Calculated properties

HISS+SOC gives half-Heusler TiIrAs(110) (d_slab = 10.4 Å) a calculated bandgap of 0.58 eV.